DFT results

compound, case, theory, remark, result
gaseous Zn(NMe2)(OiPr), -, PBE0-D3(BJ), -, "total dipole moment 1.11 D; HOMO energy, E_HOMO -5.82 eV; calculated ΔE_HOMO-LUMO 5.32 eV; E_ZPVE 469.4 kJ/mol; standard molar entropy S°_m(298 K) 456 J/(mol K); ω of the strongest IR band (harmonic) 2956 1/cm"
fluorine substituting for oxygen in amorphous InGaZnO4 with a low density of 5.24 g/cm³, "on a fourfold O site with Ga (1.86, 1.90 Å) and Zn (2.03, 2.27 Å) neighbors in the pristine host, Fermi energy at the conduction band edge, with respect to ½F2 and ½O2", DD-PBE0, "a learned potential made the glass; not checked against measurements; one site in one model; the ion has left its site, so it's more like an interstitial near a neutral vacancy", "defect formation energy, q = -1 0.14 eV"
porous methylated silica glass (SiCOH) containing two CH3 groups per three Si (modeled by Si27C18O45H54), "one HF molecule, bottleneck of one cell, d(center–nearest atom) = 2.25 Å in the unperturbed host, guest–host d_min = 2.40 Å for F···H", rev-vdW-DF2 on r2SCAN+rVV10 geometries, "not checked against measurements; the glass is a bond-switching model; the top is approximate, as no saddle converged", "energy barrier for permeation from the gas phase to the highest saddle point on the most favourable path through the glass -0.23 eV; percolation barrier for diffusion through the glass, measured from the deepest site 0.25 eV"
the asymmetric 80° grain boundary (1 0 1)/(1 -1 0) in MnP-type NiSi, -, PBEsol + Landauer transport, the same calculation in r2SCAN missed its lab check on pure metals' clean boundaries; may not be converged, area-specific resistance 2.04 fΩ m²; ⟨R⟩ for electrons impinging from the (1 0 1) grain 56.7 %; ⟨R⟩ for electrons impinging from the (1 -1 0) grain 55.0 %; Landauer G/A 0.2743 ×10¹⁵ S/m²